DFT results

Crystal; Space group; Case; Method; Remark; Result
Mo₂S₈TaW; Pm, #6; neutral molybdenum-on-sulfur antisite (Mo(S)) (site 5 of 8), 24-atom supercell; vdW-DF-cx; -; density of states within about 0.4 eV of the Fermi level 0.303 states/eV per atom
(100)-oriented CSb₂Sc₂Y₂ surface; I4/mmm, #139; 8.9 Å thick film; PET-MAD-S 1.6 (machine-learned potential); -; surface energy 1.15 J/m²
(010)-oriented BaO₃Ti surface; C2/c, #15; 10.8 Å thick film; r²SCAN+D3(BJ)-ATM; -; surface energy 0.70 J/m²
Lu₂O₃; R-3c, #167; sulfur on the oxygen site (S(O)), on 1 of 18 sublattice sites; HSE06; -; "lattice constant a 5.704 Å; lattice constant c 15.16 Å; mean distance from the doped site to its 4 nearest neighbours 2.610 Å; change in volume per atom 3.656 %"
As₄La₅Sb; Immm, #71; -; r2SCAN; -; density of states within about 0.4 eV of the Fermi level 0.109 states/eV per atom
In5N4P; Cm; -; PBEsol+D3(BJ); -; density of states within about 0.4 eV of the Fermi level 0.080 states/eV per atom
Al₆Cu₃Ru; P3m1, #156; tin on the aluminum site (Sn(Al)) (site 3 of 6), on 1 of 24 sublattice sites; SG4; doubtful: it includes the strain energy of another functional's geometry; substitution energy 0.48 eV
SbSc₅Te₅; P-1, #2; neutral vacant tellurium site (Va(Te)) (site 3 of 3), relative to the pure elements, supercell of 33 atoms; PBEsol; -; defect formation energy 3.64 eV
(100)-oriented O₆ScTaTi surface; P4₂nm, #102; 9.4 Å thick film; PBEsol; -; electron affinity 4.88 eV
HfNi₂Ru₄Zn; Amm2, #38; -; r2SCAN; -; "density 11.63 g/cm³; mean distance to the nearest neighbour 2.563 Å; lattice constant a 4.302 Å; lattice constant b 5.453 Å; lattice constant c 9.317 Å; mean distance from Ni to its 12 nearest neighbours 2.682 Å"
L12 InPt₃; -; tantalum on the indium site (Ta(In)), on 1 of 8 sublattice sites; WC; doubtful: it includes the strain energy of another functional's geometry; substitution energy -2.37 eV
GaAlNAs; Pmn21; (100) surface, 3.5 Å film; PBEsol; -; electron affinity 3.71 eV
Ir₄Sb₃SnSr₂; C222, #21; -; r2SCAN; -; "lattice constant a 6.335 Å; lattice constant b 6.346 Å; lattice constant c 10.91 Å"
(100)-oriented BaGaPt surface; P4/nmm, #129; 11.6 Å thick film; r2SCAN; -; density of states within about 0.2 eV of the Fermi level 0.665 states/eV per atom
N₂OSi₂; Cmc2₁, #36; hydrogen on the oxygen site (H(O)), on 1 of 12 sublattice sites; r²SCAN+D3(BJ)-ATM; -; "net spin moment of the cell 1 μB; largest spin moment on one atom 0.114 μB"
GaIr₂Ta; P4/mmm, #123; neutral interstitial hydrogen (Hᵢ), 32-atom supercell; r2SCAN; -; density of states within about 0.4 eV of the Fermi level 0.343 states/eV per atom
Co₃Nb₂Ru; R-3m, #166; -; r2SCAN; -; volume 13.2 Å³ per atom
AsCu₅Pt₆; Immm, #71; -; PBEsol; -; bulk modulus 219 GPa
CdO₃Zn₂; Cc, #9; -; r2SCAN; -; "lattice constant a 5.761 Å; lattice constant b 10.08 Å; lattice constant c 5.713 Å"
Mn₇O₁₂Y; Im-3, #204; platinum on the manganese site (Pt(Mn)) (4-fold site), on 1 of 14 sublattice sites; HSE06; "not the ground state; doubtful: it includes the strain energy of another functional's geometry"; substitution energy 3.22 eV
Cl₆Rb₂Zr; I4/m, #87; -; MACE-MPA-0+D3(BJ) (machine-learned potential); -; energy of formation -2.19 eV per atom
(311)-oriented L12 AgPt₃ surface; Pm-3m, #221; 7.1 Å thick film; PBEsol; -; theoretical band gap 0.00 eV
H₃LiMg; R-3, #148; cobalt on the lithium site (Co(Li)), on 1 of 8 sublattice sites; r2SCAN; -; substitution energy 1.51 eV
Hf₂S₃Se; Pm, #6; -; HISS+SOC; -; mean electron mass 0.55 electron masses